Relaxed structures from a DFT study of these cases:
- C on O's site with added H near the interface of amorphous Al2O3 on amorphous In3GaZn2O8
- C on O's site near the interface of amorphous Al2O3 on amorphous In3GaZn2O8

They can include metastable forms and reference structures, such as a clean host or a free molecule. Learned potentials proposed many of the starting structures, and made any amorphous part.

A periodic cell (Al52CGa10HIn30O157Zn20, charge +1), relaxed in r2SCAN:
271
Lattice="11 0 0 0 11 0 0 0 26.1985" pbc="T T T"
O 0.312 10.083 0.209
O 7.525 9.487 0.257
In 8.213 3.523 0.413
O 5.511 7.165 0.602
In 2.538 3.741 0.658
Zn 3.578 0.347 0.781
Zn 6.919 0.258 0.803
O 9.222 5.189 0.97
Ga 5.711 5.281 1.041
In 3.439 7.456 1.092
In 9.383 9.118 1.093
O 5.961 3.203 1.157
O 1.293 7.746 1.155
O 3.839 5.218 1.416
In 0.085 6.027 1.414
Zn 0.036 2.384 1.633
O 9.165 2.231 1.699
O 3.268 9.674 1.728
O 3.289 2.031 1.931
Zn 1.333 9.733 1.955
O 1.028 3.947 2.261
O 5.854 0.114 2.429
O 9.445 7.489 2.405
O 0.861 0.77 2.587
O 8.874 10.523 2.591
O 6.54 5.644 2.73
Zn 8.475 5.713 2.691
In 5.326 2.125 2.805
O 3.948 7.263 3.138
Zn 4.143 5.203 3.414
Ga 2.345 1.509 3.488
Zn 8.882 2.727 3.526
In 4.312 9.444 3.543
Ga 10.331 0.068 3.571
O 0.576 6.487 3.591
O 0.261 9.419 3.637
O 7.17 1.972 3.916
O 9.461 4.506 3.983
Ga 10.222 7.723 4.108
In 7.293 10.702 4.136
O 4.728 3.547 4.224
Zn 2.314 7.112 4.249
O 6.183 8.924 4.207
O 3.58 0.351 4.271
In 0.664 4.403 4.305
In 6.47 6.883 4.535
O 10.07 1.53 4.617
O 2.649 5.283 4.798
O 1.793 2.544 4.91
O 8.58 7.125 5.016
O 2.977 8.681 5.192
Zn 1.227 9.476 5.358
O 8.932 10.168 5.538
In 6.372 2.837 5.638
O 6.918 4.947 5.642
O 10.908 8.067 5.894
Zn 4.359 0.432 6.041
O 6.422 0.504 5.975
In 8.998 5.001 6.039
In 3.212 3.863 6.113
O 5.181 6.837 6.184
O 0.116 4.792 6.296
In 9.242 1.034 6.489
Zn 1.279 1.569 6.604
O 4.54 2.318 6.574
O 8.223 2.936 6.755
In 8.958 8.406 6.828
O 1.305 10.618 6.859
Zn 0.44 6.516 7.046
In 3.928 8.153 7.06
Zn 5.951 5.451 7.268
O 4.435 10.153 7.515
O 10.714 1.785 7.685
O 2.139 2.957 7.727
O 9.429 6.42 7.655
O 1.839 7.685 7.859
O 7.23 8.697 7.927
O 4.26 4.698 8.016
In 6.509 10.726 7.964
Ga 1.011 9.414 8.191
O 8.422 0.513 8.379
In 4.06 2.561 8.638
In 7.836 2.779 8.834
O 10.252 9.162 8.796
O 6.011 1.705 8.876
O 6.91 4.83 8.891
In 0.438 3.032 9.126
O 4.464 7.885 9.169
Zn 8.712 5.613 9.254
O 3.258 0.897 9.499
O 9.515 3.865 9.764
Zn 2.307 7.45 9.812
In 6.625 8.126 9.841
O 1.873 9.542 9.835
In 4.03 10.002 9.759
In 4.875 5.262 9.957
In 9.425 0.125 10.135
O 6.142 10.175 10.139
Zn 1.658 0.448 10.445
O 8.553 7.212 10.419
Ga 10.199 8.079 10.354
O 1.846 3.777 10.455
O 0.019 1.365 10.558
O 0.534 6.878 10.641
O 4.682 3.274 10.658
Zn 6.02 1.511 10.837
O 8.022 1.686 10.799
O 3.226 6.257 11.062
O 6.058 6.488 11.135
O 9.879 9.549 11.516
Ga 3.126 2.94 11.576
In 9.125 3.024 11.87
In 1.405 5.333 11.864
O 3.88 9.466 11.868
O 2.762 1.155 11.976
Zn 7.865 6.524 12.182
In 4.514 7.459 12.275
O 5.524 1.206 12.648
O 10.965 3.649 12.565
O 8.063 4.652 12.689
O 6.3 8.499 12.713
Zn 5.573 10.303 12.732
O 2.805 4.077 12.965
C 2.194 0.82 13.255
O 9.776 1.352 13.294
Ga 0.535 1.826 13.33
Ga 9.906 9.096 13.316
O 8.751 7.653 13.549
In 2.493 9.624 13.52
O 0.646 5.801 13.846
O 0.624 8.604 13.835
O 3.366 7.618 13.95
H 2.805 1.252 14.061
Ga 5.921 2.079 14.183
O 5.675 3.933 14.159
Al 10.874 4.297 14.243
Al 7.51 4.289 14.337
Zn 3.864 4.498 14.41
O 7.681 2.511 14.586
In 7.111 8.507 14.614
O 6.324 10.449 14.681
O 0.748 2.921 14.851
Al 0.695 7.183 14.887
O 9.454 10.006 14.902
O 9.391 4.556 15.151
In 9.092 1.127 15.285
O 7.231 5.774 15.387
O 2.972 9.43 15.65
Al 3.586 7.661 15.788
O 5.205 1.604 15.895
O 4.014 5.796 15.89
O 10.206 7.293 15.896
Al 8.912 6.068 16.039
O 5.563 7.726 15.961
O 1.881 6.868 16.116
Al 6.091 0.086 16.282
O 2.955 3.538 16.3
Al 9.757 8.983 16.342
Al 5.714 5.904 16.424
Al 1.154 2.64 16.571
O 8.071 8.435 16.646
Al 1.916 10.401 16.574
Al 2.321 5.211 16.696
O 7.762 0.411 16.822
O 1.993 1.096 16.759
O 10.322 2.061 16.804
Al 4.495 2.881 16.953
O 0.294 9.727 16.998
O 0.585 4.365 17.052
O 5.679 4.21 17.22
Al 9.713 3.639 17.389
O 5.445 9.875 17.399
Al 6.505 8.313 17.502
O 8.819 5.221 17.599
O 7.98 2.921 17.847
O 3.75 7.797 17.844
O 6.541 6.452 17.991
Al 7.194 4.483 18.142
O 2.595 10.28 18.265
Al 7.854 1.262 18.367
O 4.153 2.028 18.444
O 2.484 5.35 18.444
Al 4.095 9.402 18.409
O 1.381 2.595 18.705
Al 2.502 1.167 18.756
Al 0.738 9.642 18.779
Al 2.646 6.999 18.968
Al 1.03 4.42 19.07
O 6.413 0.638 19.192
O 10.165 3.542 19.185
O 1.262 8.035 19.2
O 6.759 8.599 19.259
O 10.073 9.141 19.321
O 9.269 0.918 19.386
O 0.764 0.264 19.544
Al 10.823 1.887 19.503
O 10.973 5.808 19.461
Al 7.138 6.86 19.717
O 7.428 4.785 19.889
Al 5.024 1.586 19.988
Al 9.364 5.083 19.958
Al 10.579 7.473 19.952
O 8.847 6.858 20.058
O 4.472 9.399 20.175
Al 6.314 10.041 20.332
Al 9.39 10.408 20.309
O 3.292 0.935 20.423
O 3.373 6.827 20.557
O 1.784 4.337 20.872
O 5.863 6.439 20.889
O 5.857 2.875 20.973
O 7.896 10.263 21.116
O 0.395 1.958 21.238
Al 6.071 4.679 21.333
Al 4.761 7.8 21.34
O 5.496 0.409 21.406
Al 0.896 0.254 21.503
O 2.003 9.867 21.532
Al 3.725 10.525 21.515
O 9.774 4.678 21.634
Al 2.877 5.527 21.634
O 0.065 7.483 21.657
O 10.353 10.463 21.756
O 6.103 8.825 21.988
Al 1.312 3.141 22.087
O 4.299 4.612 22.199
Al 6.452 1.715 22.32
Al 1.632 8.198 22.403
Al 0.039 5.792 22.54
O 3.549 8.329 22.598
O 8.116 2.315 22.69
Al 7.479 9.604 22.699
O 7.122 4.883 22.833
O 1.819 6.337 22.789
O 2.709 2.463 23.001
Al 8.758 4.122 22.981
O 0.577 4.083 23.334
O 3.913 10.951 23.315
O 0.974 0.485 23.425
Al 10.37 10.015 23.447
Al 4.087 3.445 23.52
O 8.909 8.918 23.487
O 6.955 0.112 23.582
O 5.529 2.426 23.69
O 9.746 5.902 23.784
Al 2.601 0.922 23.901
O 0.688 8.856 23.868
O 4.934 6.463 24.043
Al 6.478 5.783 24.238
Al 4.075 7.93 24.221
Al 8.508 1.546 24.269
Al 9.171 7.393 24.439
Al 5.344 10.823 24.368
O 9.782 0.342 24.572
O 9.291 3.368 24.598
O 5.319 9.117 24.83
O 7.476 7.133 24.852
Al 0.019 3.869 24.976
O 3.949 3.404 25.302
O 2.745 8.052 25.343
Al 0.48 0.622 25.369
O 2.298 0.643 25.571
Al 5.635 2.61 25.595
O 6.524 4.612 25.567
Al 0.958 8.429 25.631
O 7.409 1.802 25.652
O 5.135 0.789 25.84
O 10.206 7.789 25.8
Al 6.486 8.235 25.844
O 0.405 2.345 25.862
O 0.989 4.966 25.967

A periodic cell (Al52CGa10HIn30O157Zn20, charge +5), relaxed in r2SCAN:
271
Lattice="11 0 0 0 11 0 0 0 26.1985" pbc="T T T"
O 0.334 10.036 0.241
O 7.578 9.466 0.278
In 8.268 3.475 0.489
In 2.609 3.816 0.641
O 5.604 7.167 0.649
Zn 3.58 0.391 0.773
Zn 6.928 0.203 0.855
O 9.242 5.154 1.082
Ga 5.793 5.283 1.056
In 3.539 7.499 1.111
In 9.432 9.125 1.11
O 6.032 3.176 1.197
O 1.384 7.714 1.171
O 3.912 5.264 1.427
In 0.105 6.047 1.364
Zn 0.112 2.523 1.625
O 9.265 2.256 1.835
O 3.297 9.718 1.756
O 3.32 2.093 1.91
Zn 1.366 9.694 1.958
O 1.075 4.104 2.271
O 9.524 7.495 2.417
O 5.885 0.119 2.516
O 0.885 0.874 2.584
O 8.885 10.529 2.671
In 5.355 2.135 2.837
O 6.558 5.654 2.805
Zn 8.492 5.778 2.753
O 4.065 7.345 3.203
Zn 4.202 5.255 3.389
Ga 10.37 0.2 3.521
Ga 2.36 1.613 3.458
In 4.396 9.598 3.538
O 0.251 9.502 3.599
Zn 8.981 2.757 3.656
O 0.633 6.621 3.766
O 7.226 2.016 3.956
O 9.549 4.559 4.124
Ga 10.223 7.825 4.135
O 4.747 3.579 4.236
O 3.624 0.522 4.294
In 0.719 4.556 4.336
Zn 2.43 7.241 4.316
In 7.35 10.787 4.254
O 6.181 9.05 4.393
In 6.379 6.984 4.547
O 10.122 1.518 4.78
O 2.703 5.391 4.808
O 1.793 2.682 4.871
O 8.533 7.204 4.998
O 3.063 8.875 5.241
Zn 1.284 9.57 5.244
In 6.475 2.897 5.668
O 6.825 5.02 5.731
O 8.8 10.283 5.789
O 10.852 8.254 5.928
Zn 4.403 0.645 6.042
In 3.34 3.901 5.97
O 6.391 0.63 6.095
In 8.919 5.112 6.058
O 5.194 7.045 6.329
Zn 1.271 1.691 6.524
O 0.155 4.859 6.595
O 0.92 10.806 6.637
In 9.431 1.043 6.739
O 4.658 2.507 6.697
O 8.351 3.015 6.809
In 8.745 8.487 6.87
Zn 0.366 6.734 6.983
In 4.047 8.491 7.146
Zn 5.806 5.534 7.311
O 2.19 3.102 7.584
O 9.28 6.524 7.587
O 4.279 10.565 7.707
O 1.852 7.923 7.767
Ga 0.732 9.507 7.934
O 10.929 1.862 8.067
O 6.994 8.899 8.057
In 6.513 10.968 8.123
O 4.148 4.873 8.184
In 0.42 3.862 8.519
O 8.441 0.816 8.627
O 10.07 9.054 8.591
In 3.974 2.736 8.691
In 7.748 2.906 8.853
O 6.815 4.869 8.931
O 5.838 1.821 9.088
Zn 8.486 5.858 9.182
O 4.3 8.441 9.415
O 1.416 10.17 9.502
Zn 0.841 1.039 9.621
O 9.53 4.182 9.554
Zn 2.275 7.496 9.575
In 3.463 10.465 9.718
O 2.806 1.513 10.002
In 4.917 5.33 10.056
In 6.595 8.467 10.074
Ga 10.135 8.259 10.268
O 8.495 7.35 10.426
O 1.321 3.955 10.51
O 0.536 7.105 10.518
O 6.757 10.56 10.46
In 8.742 0.326 10.746
O 4.463 3.446 10.838
O 3.152 6.419 10.916
O 7.788 2.313 10.996
O 10.538 1.508 11.099
Zn 5.855 2.043 11.072
O 5.988 6.637 11.155
Ga 2.739 3.067 11.475
In 9.379 3.531 11.531
O 9.829 9.568 11.539
O 3.429 9.819 11.711
In 1.358 5.654 11.814
In 4.244 7.894 11.909
Zn 7.794 6.553 12.092
O 6.07 8.821 12.299
Zn 6.414 10.656 12.64
Ga 0.394 1.666 12.727
O 2.205 1.692 12.658
O 8.32 4.85 12.757
O 5.197 1.247 12.857
O 2.683 4.396 12.871
O 8.287 0.086 13.054
O 10.761 3.373 13.108
Ga 9.054 9.389 13.217
In 3.391 0.142 13.256
O 8.267 7.769 13.584
Zn 4.223 5.078 13.744
O 0.344 6.065 13.695
O 4.322 7.08 13.881
O 5.806 4.022 13.964
O 10.885 0.661 14.113
Ga 5.874 2.234 14.297
Al 7.661 4.319 14.315
In 6.315 8.091 14.286
O 7.706 2.519 14.51
Al 10.879 4.488 14.453
O 1.347 9.033 14.527
C 2.615 9.529 14.594
O 6.104 10.141 14.666
In 8.945 0.976 15.01
Al 0.724 7.196 14.986
O 9.711 9.699 14.991
Al 0.383 10.503 15.339
O 9.374 4.514 15.386
O 3.425 9.013 15.352
O 7.23 5.625 15.479
O 0.942 4.072 15.805
O 2.089 6.597 15.798
Al 3.774 7.24 15.843
O 1.705 0.649 15.946
O 5.3 1.448 15.918
O 4.138 5.417 15.913
O 10.311 7.163 16.014
O 5.585 7.437 16.127
Al 6.115 10.853 16.24
Al 8.784 6.16 16.287
O 3.02 3.065 16.395
Al 2.492 4.837 16.387
O 10.404 2.069 16.47
Al 1.275 2.374 16.509
Al 5.776 5.591 16.539
Al 9.657 8.763 16.538
H 2.257 0.182 16.627
O 7.822 0.212 16.697
O 8.137 7.944 16.799
O 0.126 9.729 16.936
Al 4.563 2.625 17.078
Al 9.547 3.472 17.182
O 5.732 3.937 17.341
O 5.491 9.666 17.38
Al 6.521 8.085 17.556
O 8.846 5.08 17.747
O 3.664 7.677 17.732
O 8.014 2.736 17.809
O 6.53 6.19 18.099
O 2.674 10.391 18.071
O 2.274 5.155 18.151
Al 7.896 1.054 18.291
Al 7.215 4.289 18.285
Al 4.034 9.307 18.32
O 1.437 2.292 18.39
O 4.182 1.802 18.565
Al 0.859 9.61 18.566
Al 2.58 6.8 18.826
O 10.383 3.441 18.941
Al 2.583 0.97 19.022
O 1.299 7.971 19.022
O 6.472 0.486 19.144
Al 1.09 4.295 19.201
O 10.133 9.063 19.201
O 9.359 0.777 19.261
O 6.779 8.418 19.273
Al 10.889 1.734 19.404
O 0.869 0.132 19.531
O 0.08 5.722 19.465
Al 7.191 6.712 19.779
Al 9.426 5.01 19.865
Al 10.643 7.427 19.889
O 7.521 4.613 19.986
O 8.918 6.765 19.985
Al 5.117 1.428 20.073
O 4.465 9.277 20.096
Al 6.351 9.884 20.312
Al 9.456 10.279 20.264
O 3.399 6.629 20.388
O 3.303 0.831 20.628
O 1.924 4.144 20.807
O 5.896 6.287 20.908
O 5.925 2.732 21.017
O 0.501 1.885 21.106
O 7.954 10.135 21.06
Al 4.79 7.671 21.234
O 5.563 0.248 21.395
Al 6.122 4.54 21.401
Al 0.974 0.149 21.482
O 9.842 4.577 21.548
O 2.041 9.724 21.528
Al 2.955 5.413 21.589
O 0.104 7.431 21.594
Al 3.78 10.322 21.583
O 10.405 10.397 21.711
O 6.137 8.713 21.911
Al 1.375 3.009 22.093
O 4.356 4.513 22.209
Al 6.534 1.575 22.384
Al 1.65 8.108 22.38
Al 0.061 5.726 22.47
O 3.615 8.191 22.527
O 8.191 2.24 22.715
O 1.849 6.23 22.685
Al 7.505 9.515 22.668
O 7.182 4.801 22.865
O 2.763 2.405 23.047
Al 8.831 4.069 22.955
O 1.024 0.44 23.345
O 0.596 3.994 23.275
O 3.959 10.837 23.346
Al 10.415 9.976 23.419
O 8.955 8.872 23.477
O 6.97 0.025 23.55
Al 4.152 3.37 23.556
O 5.587 2.338 23.724
O 9.781 5.853 23.71
Al 2.64 0.832 23.88
O 0.721 8.788 23.856
O 4.988 6.37 24.094
Al 4.145 7.854 24.192
Al 8.624 1.563 24.319
Al 6.551 5.723 24.264
Al 9.245 7.343 24.425
Al 5.395 10.759 24.401
O 9.859 0.305 24.571
O 9.347 3.344 24.614
O 5.395 9.04 24.804
Al 0.085 3.812 24.941
O 7.552 7.082 24.857
O 4.031 3.371 25.336
O 2.814 8.022 25.327
Al 0.509 0.582 25.413
O 2.312 0.56 25.547
Al 5.71 2.566 25.628
O 6.608 4.577 25.614
Al 1.022 8.378 25.623
O 7.493 1.753 25.697
O 10.275 7.711 25.817
Al 6.569 8.195 25.838
O 5.197 0.733 25.881
O 0.442 2.311 25.873
O 1.02 4.941 25.921

A periodic cell (Al52CGa10HIn30O157Zn20, charge +5), relaxed in r2SCAN:
271
Lattice="11 0 0 0 11 0 0 0 26.1985" pbc="T T T"
O 7.622 9.43 0.29
O 0.296 9.969 0.368
In 8.265 3.428 0.489
In 2.651 3.847 0.621
O 5.661 7.181 0.65
Zn 3.513 0.383 0.713
Zn 6.892 0.151 0.824
Ga 5.86 5.304 1.035
O 9.163 5.158 1.073
In 0.038 6.024 1.116
In 3.589 7.488 1.129
O 6.044 3.133 1.176
O 1.415 7.64 1.198
In 9.43 9.052 1.182
O 3.974 5.267 1.409
Zn 0.115 2.647 1.703
O 3.278 9.73 1.761
O 3.291 2.106 1.866
O 9.284 2.27 1.883
Zn 1.375 9.534 2.047
O 1.039 4.289 2.244
O 5.904 0.101 2.51
O 9.742 7.427 2.483
O 0.864 0.94 2.587
O 8.918 10.462 2.747
In 5.362 2.108 2.826
O 6.593 5.668 2.81
Zn 8.547 5.784 2.804
O 4.12 7.373 3.21
Ga 2.363 1.638 3.446
Zn 4.314 5.248 3.365
Ga 10.385 0.244 3.528
In 4.439 9.635 3.52
Zn 8.98 2.782 3.706
O 0.294 9.541 3.703
O 7.234 2.013 3.968
O 4.78 3.551 4.221
O 9.564 4.591 4.159
O 3.65 0.576 4.266
In 0.729 4.639 4.329
Ga 10.228 7.95 4.263
In 7.366 10.805 4.309
O 6.209 9.066 4.398
O 0.676 6.78 4.471
Zn 2.614 7.272 4.478
In 6.41 7.013 4.585
O 2.786 5.375 4.71
O 10.114 1.524 4.821
O 1.771 2.742 4.83
O 8.584 7.312 5.014
O 3.158 8.968 5.269
Zn 1.397 9.707 5.295
In 6.453 2.924 5.665
O 6.818 5.072 5.717
O 8.746 10.321 5.887
In 3.334 3.917 5.952
Zn 4.371 0.662 6.055
O 6.359 0.665 6.114
In 8.921 5.156 6.107
O 10.837 8.527 6.221
O 5.167 7.064 6.347
Zn 1.218 1.773 6.511
O 0.119 4.938 6.648
Zn 0.6 6.799 6.643
O 4.63 2.534 6.702
O 1.098 10.887 6.729
In 9.358 1.105 6.782
O 8.298 3.064 6.834
In 8.685 8.538 7.008
In 4.108 8.546 7.221
Zn 5.812 5.558 7.336
O 2.149 3.189 7.563
O 9.035 6.561 7.612
O 1.95 7.94 7.738
O 4.265 10.605 7.731
Ga 0.625 9.468 7.874
O 10.88 1.93 8.044
O 6.86 8.943 8.119
In 6.471 0.027 8.17
O 4.137 4.919 8.202
In 0.38 3.925 8.544
O 8.395 0.871 8.678
In 3.923 2.786 8.689
O 9.976 9.149 8.71
In 7.705 2.944 8.905
O 6.762 4.887 8.987
O 5.785 1.869 9.108
Zn 8.423 5.904 9.259
Zn 2.13 7.438 9.536
O 1.336 10.128 9.499
Zn 0.745 1.016 9.564
O 9.483 4.225 9.584
O 4.268 8.586 9.598
In 3.364 10.526 9.706
O 2.723 1.528 9.928
In 4.897 5.34 10.1
In 6.513 8.545 10.173
Ga 10.068 8.316 10.354
O 1.273 3.986 10.527
O 8.417 7.415 10.48
O 6.708 10.643 10.518
O 0.47 7.148 10.593
In 8.688 0.351 10.834
O 4.399 3.447 10.841
O 3.067 6.416 10.87
O 10.481 1.544 11.063
Zn 5.793 2.042 11.102
O 7.725 2.356 11.055
O 5.917 6.674 11.232
Ga 2.683 3.078 11.487
In 9.355 3.547 11.555
O 9.804 9.605 11.647
H 2.05 9.785 11.768
In 1.305 5.661 11.859
In 4.076 7.904 11.9
O 3.015 9.86 11.859
Zn 7.748 6.565 12.128
O 5.778 8.957 12.282
O 2.151 1.653 12.571
Ga 0.345 1.645 12.705
Zn 6.292 10.73 12.712
O 8.36 4.898 12.794
O 5.06 1.311 12.942
O 2.662 4.403 12.886
O 8.161 0.086 13.116
O 10.755 3.363 13.124
Ga 9.042 9.448 13.349
O 8.122 7.861 13.558
O 0.334 6.072 13.749
In 3.252 0.403 13.782
Zn 4.216 5.075 13.755
O 10.726 0.472 13.892
O 4.246 7.078 13.871
O 5.836 4.075 13.965
In 6.179 8.143 14.236
Ga 5.901 2.286 14.302
Al 7.701 4.346 14.346
O 7.726 2.547 14.515
Al 10.901 4.474 14.475
O 1.377 8.973 14.488
C 2.634 9.468 14.659
O 5.943 10.161 14.676
In 8.94 0.969 15.033
Al 0.732 7.206 15.05
O 9.691 9.702 15.133
Al 0.427 10.553 15.261
O 9.414 4.507 15.427
O 1.758 0.783 15.476
O 7.286 5.618 15.529
O 3.395 8.947 15.462
O 0.965 4.026 15.806
O 2.092 6.556 15.845
O 5.29 1.456 15.893
O 4.159 5.401 15.917
Al 3.774 7.203 15.885
O 10.363 7.178 16.128
O 5.602 7.419 16.111
Al 6.081 10.852 16.246
O 3.078 3.067 16.338
Al 8.82 6.202 16.349
O 10.405 2.007 16.383
Al 1.357 2.281 16.369
Al 2.505 4.804 16.39
Al 5.803 5.585 16.53
O 7.771 0.228 16.679
O 8.19 7.939 16.84
Al 9.761 8.793 16.797
O 0.325 9.759 16.855
Al 4.592 2.635 17.061
Al 9.604 3.455 17.129
O 5.769 3.926 17.324
O 5.545 9.633 17.393
Al 6.574 8.065 17.538
O 8.06 2.733 17.791
O 8.894 5.064 17.786
O 3.722 7.603 17.777
O 6.556 6.172 18.096
O 2.789 10.294 18.1
O 1.48 2.126 18.231
O 2.307 5.104 18.166
Al 7.898 1.052 18.262
Al 7.249 4.277 18.262
Al 4.125 9.228 18.346
Al 1.09 9.58 18.421
O 4.235 1.801 18.541
Al 2.605 6.75 18.843
Al 2.66 0.908 18.903
O 10.475 3.385 18.851
O 10.052 8.972 18.895
O 1.309 7.932 18.986
O 6.497 0.474 19.151
O 9.395 0.715 19.151
Al 1.091 4.28 19.188
Al 10.951 1.65 19.25
O 6.795 8.389 19.271
O 0.886 0.024 19.431
O 0.081 5.696 19.427
Al 9.422 5.002 19.815
Al 7.199 6.691 19.774
Al 10.659 7.404 19.81
O 7.526 4.59 19.974
O 8.929 6.757 19.989
Al 5.142 1.407 20.055
O 4.527 9.226 20.126
Al 9.486 10.189 20.102
Al 6.388 9.854 20.31
O 3.402 6.595 20.415
O 3.32 0.787 20.559
O 1.925 4.099 20.791
O 5.915 6.26 20.92
O 0.539 1.815 20.956
O 5.943 2.705 21.019
O 8.013 10.108 21.003
Al 1.019 0.052 21.292
Al 4.825 7.645 21.264
O 5.584 0.225 21.394
Al 6.144 4.511 21.395
O 2.106 9.632 21.438
O 9.845 4.549 21.497
O 0.145 7.399 21.524
O 10.465 10.239 21.541
Al 3.804 10.309 21.538
Al 2.96 5.356 21.594
O 6.2 8.689 21.931
Al 1.358 2.906 22.025
O 4.366 4.467 22.223
Al 1.691 8.054 22.337
Al 6.565 1.55 22.364
Al 0.064 5.691 22.403
O 3.637 8.116 22.553
Al 7.594 9.506 22.632
O 8.225 2.204 22.708
O 1.836 6.163 22.682
Al 8.868 4.029 22.93
O 7.21 4.757 22.861
O 2.74 2.337 23.036
O 1.013 0.356 23.101
O 0.546 3.87 23.214
Al 10.56 10.032 23.315
O 3.938 10.798 23.319
O 7.018 0.002 23.538
Al 4.144 3.285 23.532
O 9.057 8.912 23.455
O 5.596 2.268 23.718
O 9.81 5.843 23.663
Al 2.543 0.73 23.806
O 0.784 8.769 23.846
O 5.039 6.362 24.132
Al 4.176 7.834 24.21
Al 8.639 1.512 24.311
Al 6.602 5.706 24.25
Al 5.399 10.754 24.348
Al 9.305 7.359 24.36
O 9.954 0.31 24.57
O 9.353 3.306 24.623
O 7.608 7.091 24.807
O 5.415 9.044 24.803
Al 0.108 3.704 24.894
O 4.04 3.331 25.315
O 2.852 8.006 25.361
O 2.201 0.44 25.478
Al 5.706 2.518 25.62
O 6.647 4.574 25.617
Al 1.065 8.366 25.617
Al 0.428 0.543 25.653
O 7.504 1.695 25.694
O 1.054 4.872 25.819
O 10.327 7.648 25.804
Al 6.608 8.184 25.795
O 5.169 0.695 25.862
O 0.434 2.288 25.968
